optB88-vdW on rev-vdW-DF2 geometries predicts that an ordered monolayer of the thiol C12H23F3S (R-SH → RS* + ½ H2, R = 12,12,12-trifluorododecyl) on bare Mo(110) (4.77 molecules per nm², 1 per cell) (remark: not checked against measurements) has an energy change per molecule on reaction of the gas with the uncoated surface (negative if energy is released) of -3.75 eV.
r2SCAN+rVV10 on rev-vdW-DF2 geometries predicts that an ordered monolayer of the amine C6H7N (R-NH2 → RNH2*, R = phenyl) on pristine Cu₂O(111) (3-molecule cell, 4.84 molecules/nm²) (remark: not checked against measurements; a non-stoichiometric surface may be more stable; not every molecule is bonded to the surface; includes a rearrangement of the surface) has an energy change per molecule on reaction of the gas with the uncoated surface (negative if energy is released) of -1.45 eV.